We ran r2SCAN molecular dynamics on the recoil ejection of SiCl from the surface of Si(111):Cl (1 Cl on each outermost Si) (kick 50° from the outward normal at a random open azimuth to the group SiCl as a whole, which has 3 Si-Si bonds to the surface and whose Si lies 2.06 Å below the highest atom, 1.15 nm² cell at 0 K, one trajectory after a recoil of 8.811 eV) and found that its force on SiCl at 175.3 fs (positive back toward the surface) is 0.10 eV/Å, its force on SiCl at 210.76 fs (positive back toward the surface) is 0.12 eV/Å and its force on SiCl at 243.68 fs (positive back toward the surface) is 0.05 eV/Å.